{"formula": "H interstitial close to the Si(111)/SiO2 interface", "case": "9.0 Å into the Si from interface 2, bonded to 2 Si at charge +1, bonded to 1 Si at charge -1", "xc": "TASK", "remark": "one site in one model; a metastable level in HSE06; the same calculation in HSE06 missed its lab check", "(+1/0) charge transition level above the Si VBM [eV]": 0.69, "(0/-1) charge transition level above the Si VBM [eV]": 0.62}